Simulation summary

Formula  Space group  System  Theory  Remark  Result
N2H4* → 2 NH2* on Rh(111)  -  -  rev-vdW-DF2  this method missed its lab check  Ea from the adsorbed reactant 0.39 eV; transition-state level on the energy profile, with the gas-phase reactant as zero -1.17 eV
t-Hf0.5Zr0.5O2 (space group P42/nmc) with 6.25% La on cation sites, 1.56% compensating V_O and 1.56% uncompensated V_O, each per O site  -  zero stress, one Hf15Zr15La2O62 special quasirandom structure (SQS)  r2SCAN meta-GGA  not checked against measurements; the tetragonal cell is distorted, and is tetragonal only on average  calculated electronic band gap (counting any defect levels) 1.49 eV
single Mo atom adsorbed on the H-passivated Si(100)-2×1 surface with one H per dimer atom  -  surface reactions not excluded  HSE06+D3(BJ)//r2SCAN+rVV10  the same calculation in r2SCAN+rVV10 missed its lab check; an atom lies within the surface; it reacts with the surface, and a lower structure may well be missing  −E_ads, relative to the free atom (positive for stable adsorption) 2.67 eV
quartz (silicon(IV) oxide)  P3_221  complex of the fluorine interstitial and an arsenic atom occupying a silicon lattice site, charge state -1, total spin 1/2, approximate point group C1  PBEsol on HSE06 geometries  this charge is never the stable one  spin population summed over all As atoms 0.39 electrons; spin population summed over all F atoms 0.09 electrons; spin population summed over all O atoms 0.49 electrons; spin population summed over all Si atoms 0.02 electrons